DFT results

| formula | functional | mean ε2 of the transitions between bands from 800 to 2500 nm | mean absorption of a small sphere in water from 700 to 1350 nm [μm² per μm³] | mean absorption of a small sphere in water from 400 to 700 nm [μm² per μm³] |
|---|---|---|---|---|
| B2 CoFe | r2SCAN meta-GGA | 12.4 | 6.4 | 13.3 |